## Bi at the Σ13 (431)[-111] symmetric tilt grain boundary in bcc Mo, substituting for Mo 2.3 Å from the boundary plane, one solute atom per 1.01 nm²
r²SCAN results
remark: this method missed its lab check
segregation energy ΔE$_{seg}$ from a bulk Mo substitutional site (negative if bound): -0.60 eV